When a bilayer of α-In2Se3 (fourfold side down) on α-In2Se3 (fourfold side up) midway between AcBbA BcCaB and AcBbA CaAbC stacking (at -2% biaxial strain, sites lettered from the bottom, anions in capitals) is calculated with HSE06-D3(BJ) on r2SCAN+rVV10 geometries (remark: not checked against measurements; a layer's own planes slip at some shifts, so it may keep its form only by symmetry; sensitive to the layer spacing, which this method didn't relax), the ΔE relative to AcBbA BcCaB stacking is 26.97 meV per unit cell.